Crystal, Case, Method, Remark, Gibbs energy of the reactant complex relative to the separated reactants (25 °C) [kJ/mol], "Gibbs energy of the first intermediate relative to the separated reactants (adduct, 25 °C) [kJ/mol]", "Gibbs energy of the second intermediate relative to the separated reactants (adduct, 25 °C) [kJ/mol]", "Gibbs energy of the third intermediate relative to the separated reactants (adduct, 25 °C) [kJ/mol]", Gibbs energy of the product complex relative to the separated reactants (25 °C) [kJ/mol]
the aqueous cleavage of the Si-O bond of Si(OSiH3)(OH)2-OSiH3 (a cluster model of SiO2) by water, "3 further explicit waters, in pure water, associative path", LC-ωPBE-D3(BJ)/SMD//B3LYP-D4, this method missed its lab check, 11.7, 56.2, 89.9, 80.3, 26.9